DFT results

Formula; Symmetry; Theory; Remark; Formation enthalpy [eV atom⁻¹]
Cd1 Cu2 Ge1 S2 Te2; Ama2, no. 40; PET-OMat-S (machine-learned potential); -; -0.23
Sc3Cu2Hg; P4/mmm; HSE06; -; -0.37
Mg2 Sn1 Te4; I-42m, no. 121; PET-MAD-S 1.6+D3(BJ) (machine-learned potential); -; -0.65
Bi1 Cu2 In5 Ni2; P3m1, no. 156; r²SCAN+rVV10; -; -0.02
Cu2 Fe1 Pd8; C2/m, no. 12; HSE06; doubtful: it includes the strain energy of another functional's geometry; -0.22
Cu1 Ga1 Mn2 N1; P4/mmm, no. 123; r²SCAN; not the ground state; -0.22
Ca1 Ga2 S4; I422, no. 97; MACE-MPA-0 (machine-learned potential); -; -1.08
Ca1 Cd1 O1 S1; P63mc, no. 186; RPA@r²SCAN; doubtful: it includes the strain energy of another functional's geometry; -1.94
Pd3Hg4; Immm; MACE-MPA-0 (machine-learned potential); -; -0.11
Hf1 In1 Sn1; Cmcm, no. 63; PET-MAD-S 1.6 (machine-learned potential); -; -0.24
LiLuO2; I41/amd; PBEsol; -; -3.01
ZnTa4In5; P4/mmm; r²SCAN; -; 0.18
Ge2 La1 Pt2; P4/nmm, no. 129; PET-OMAD-S (machine-learned potential); -; -0.98
Se6 Sn1 Zr2; P-31m, no. 162; optB88-vdW; -; -1.05
Li3ScBi2; P-3m1; SevenNet-0 (machine-learned potential); -; -0.58
Ti2ZnN; R-3m; OFR2; doubtful: it includes the strain energy of another functional's geometry; -1.16
As2 Ga3 N1; I-4m2, no. 119; r²SCAN; -; -0.26
Co1 Ir1 Ta1; Pmma, no. 51; MACE-MPA-0 (machine-learned potential); -; -0.40
Pb1 Se2 Te1 Zn2; P3m1, no. 156; PBEsol; -; -0.39
Ni1 Rh1 Si2 Sr2; P-4m2, no. 115; HSE06; doubtful: it includes the strain energy of another functional's geometry; -0.66
Ag2HgSnS3Se; Pm; r²SCAN; -; -0.22
Ge6 Na1; Cmcm, no. 63; AM05; doubtful: it includes the strain energy of another functional's geometry; 0.00
Lu1 O1 Si1; R-3m, no. 166; optB88-vdW; -; -2.33
InPF6; R-3; HSE06; -; -2.57